First-principles data

Task: estimate the DFT-r2SCAN result for a Sb-for-As substitution (Sb_As) in hexagonal SrRh₆GeAs₃ (P-6m2) (site fraction 1/9).
Answer: near-Fermi-level density of states (DOS, window half-width ≈ 0.4 eV) 0.448 states/eV per atom

Task: estimate the BEEF-vdW result for a Ga-for-vanadium substitution (Ga_V) in C15 TaV₂ (site fraction 1/16).
Answer: near-Fermi-level density of states (DOS, window half-width ≈ 0.4 eV) 1.017 states/eV per atom

Task: estimate the AM05 result for a neutral Ti vacancy defect (Vac_Ti) (15-fold site) in orthorhombic Ti₃AlO (Cmcm) (periodic cell with 30 atoms).
Answer: near-Fermi-level density of states (DOS, window half-width ≈ 0.4 eV) 0.647 states/eV per atom

Q: What does DFT-PBEsol give for an Al-for-Zn substitution (Al_Zn) (site 2 of 5) in tetragonal TiAg₃Zn₁₂ (P4/mmm) (doped with 4.17% aluminum)?
A: The near-Fermi-level density of states (DOS, window half-width ≈ 0.4 eV) is 0.320 states/eV per atom.

Task: estimate the DFT-PBEsol result for Si substituting for Ge (next to 1 Ge, 3 Pd and 5 Zr) in Zr2PdGe2 (C2/m) (1 in 12).
Answer: near-Fermi-level density of states (DOS, window half-width ≈ 0.4 eV) 0.482 states/eV per atom

Q: What does DFT-PBEsol give for a neutral W vacancy defect (Vac_W) (site 1 of 3) in trigonal TaNb₂W₃C₃ (P3m1) (periodic cell with 36 atoms)?
A: The near-Fermi-level density of states (DOS, window half-width ≈ 0.4 eV) is 0.399 states/eV per atom.

Q: What does r2SCAN+rVV10 give for a neutral Mo vacancy defect (Vac_Mo) (site 3 of 3) in trigonal ZrMo₃S₆Te₂ (P3m1) (periodic cell with 36 atoms)?
A: The near-Fermi-level density of states (DOS, window half-width ≈ 0.4 eV) is 0.357 states/eV per atom.

Q: What does DFT-r2SCAN give for tetragonal Ti₃MoGa₂ (P4/mmm)?
A: The near-Fermi-level density of states (DOS, window half-width ≈ 0.4 eV) is 0.638 states/eV per atom.

Task: estimate the AM05 result for a P-for-Te substitution (P_Te) in hexagonal Pd₆SnTe₂ (P-62m) (site fraction 1/6).
Answer: near-Fermi-level density of states (DOS, window half-width ≈ 0.4 eV) 0.431 states/eV per atom

Q: What does HSEsol give for a neutral Cu vacancy in Hf4RhCu (P4/mmm) (24-atom cell)?
A: The near-Fermi-level density of states (DOS, window half-width ≈ 0.4 eV) is 0.540 states/eV per atom.

Task: estimate the r2SCAN+SOC result for Mg substituting for Ta in L12 TaCo3 (Pm-3m) (1 in 8).
Answer: near-Fermi-level density of states (DOS, window half-width ≈ 0.4 eV) 0.965 states/eV per atom

Task: estimate the DFT (LDA) result for an Ir-for-Ru substitution (Ir_Ru) in tetragonal WRuNi₂ (P4/mmm) (site fraction 1/8).
Answer: near-Fermi-level density of states (DOS, window half-width ≈ 0.4 eV) 0.779 states/eV per atom